formula  symmetry  theory  result
CaRh4Zn8  I4/mmm  r²SCAN  (ρλ)_max (worst transport axis) 22.8 ×10⁻¹⁶ Ω m²
Sr2MnGaO5  Ima2  r²SCAN+U  principal component of the electric field gradient at the strontium site -4.08 ×10²¹ V/m²; Sr-site field-gradient asymmetry parameter 0.71; magnitude of e²qQ/h at the Sr site 30.1 MHz; frequency of the uppermost Sr NQR line 4.80 MHz; principal component of the electric field gradient at the manganese site -0.74 ×10²¹ V/m²; Mn-site field-gradient asymmetry parameter 0.06
Ir2 P2 Sm1  P4/nmm  r²SCAN  ⟨q$_{Bader}$⟩(Sm) 1.66 e; ⟨q$_{Bader}$⟩(Ir) -0.63 e; ⟨q$_{Bader}$⟩(P) -0.20 e
As6 Ge6 Na1  C2/m  r²SCAN  shortest Ge–Ge distance 2.45 angstrom; nearest-neighbour bond length d(Ge–As) 2.46 angstrom; nearest-neighbour bond length d(Na–As) 3.11 angstrom
N3 Ti1 Zr2  Immm  r²SCAN  DOS at the Fermi level 0.38 per eV per atom
FeNiRh2Pt  P21/m  r²SCAN  magnetic moment per atom 0.00 μ_B/atom
Al5 Cr1 Sc1  P4/mmm  r²SCAN  imaginary dielectric function ε$_{2}$ (interband only) at 3 eV 14; imaginary dielectric function ε$_{2}$ (interband only) at 5 eV 9.8
Al7 La3 Rh4  C2/m  r²SCAN  5d orbital population per La atom (occupied states) 2.3; centroid of the occupied La 5d PDOS (E$_{F}$ = 0) -2.57 eV; 4f orbital population per La atom (occupied states) 0.2; centroid of the occupied La 4f PDOS (E$_{F}$ = 0) -1.76 eV; 4d orbital population per Rh atom (occupied states) 8.4; centroid of the occupied Rh 4d PDOS (E$_{F}$ = 0) -2.59 eV
La2 Pt6 Si1  C2/m  r²SCAN  imaginary dielectric function ε$_{2}$ (interband only) at 0.5 eV 34; imaginary dielectric function ε$_{2}$ (interband only) at 0.75 eV 24; imaginary dielectric function ε$_{2}$ (interband only) at 1 eV 27; imaginary dielectric function ε$_{2}$ (interband only) at 1.25 eV 31; imaginary dielectric function ε$_{2}$ (interband only) at 1.5 eV 33; imaginary dielectric function ε$_{2}$ (interband only) at 2 eV 24
Ba1 Cl1 O4 Ru1  P-1  HSE  calculated VBM–CBM gap 1.59 eV
La4 Si1 Te3  I4/mmm  r²SCAN+rVV10  imaginary dielectric function ε$_{2}$ (interband only) at 3 eV 6.0; imaginary dielectric function ε$_{2}$ (interband only) at 5 eV 10
Be1 Cl6 Mg2  C2/c  r²SCAN+rVV10  VB1–VB2 splitting 0.00 eV